Simulation summary

Crystal  Symmetry  System  Method  Remark  Substitution energy [eV]
Mg3 Nb6 O11  P-3m1  Mg-site Lu (6-fold site), 1 in 6  HSE06  doubtful: it includes the strain energy of another functional's geometry  0.0
C1 Ru2 Y1 Zn2  P4/mmm  C-site P, 1 in 4  MACE-MPA-0 (machine-learned potential)  -  -1.2
kesterite-type copper zinc germanium sulfide  -  indium substituting for copper (In_{Cu}) (site 1 of 2), 1 of 8 replaced  revTPSS  -  1.5
Al3 As4 Ga4 Sb3  P1  As-site Sn (site 3 of 4), 1 in 8  PBEsol  -  1.3
6R-TaSe2  R3m  P substituting for Se (site 1 of 4), 1 in 16  r²SCAN  doubtful: it includes the strain energy of another functional's geometry  0.8
Ag1 Cu2 In2 Ni1  P3m1  Ag-site Cd, 1 in 6  HSE06  -  -0.1
Ni2B  I4/mcm  Be substituting for Ni, 1 in 16  PET-OMat-S (machine-learned potential)  -  -0.2
MoN  P63/mmc  Pb substituting for Mo (site 2 of 2), 1 in 16  BEEF-vdW  -  6.2
Ba1 Pt1 Sn3  I4mm  Sn-site As (8-fold site), 1 in 15  r²SCAN  -  0.1
Ge1 Ta1 Y1  P4/nmm  Ge-site Ga, 1 in 8  r²SCAN  -  0.7
Al5 As6 In2 Sb1  Cm  Al-site Pb (site 1 of 5), 1 in 10  r2SCAN-L  doubtful: it includes the strain energy of another functional's geometry  1.8
Al1 Co1 Ti1  P6$_3$/mmc  Al-site Zn (site 1 of 2), 1 in 12  r2SCAN+rVV10  -  0.5